{"formula": "Sn8AgNi", "sg": "C222, no. 21", "xc": "LDA", "calculated energy band gap [eV]": 0.00}
{"formula": "Si2CGe", "sg": "Pmc21, no. 26", "case": "under biaxial strain of -1% in the (100) plane", "xc": "PBEsol+SOC", "calculated energy band gap [eV]": 0.00}
{"formula": "LaCaSrBaTe4", "sg": "P2/m, no. 10", "xc": "HISS", "calculated energy band gap [eV]": 0.00}
{"formula": "ordered MgS0.5Se0.25Te0.25", "sg": "I-42m, no. 121", "xc": "HSE06", "calculated energy band gap [eV]": 3.13}
{"formula": "ordered W0.5Mo0.5Se0.25Te1.75", "sg": "P3m1, no. 156", "xc": "LDA", "calculated energy band gap [eV]": 0.45}
{"formula": "C7H4BrNS", "sg": "P21, no. 4", "xc": "GW (G0W0@PBEsol)", "calculated energy band gap [eV]": 4.57}
{"formula": "Sc4SeTe2", "sg": "R-3m, no. 166", "case": "under biaxial strain of -1% in the (11-20) plane", "xc": "PBEsol", "calculated energy band gap [eV]": 0.00}
{"formula": "Sn2SiC", "sg": "R3m, no. 160", "xc": "PBEsol", "calculated energy band gap [eV]": 0.00}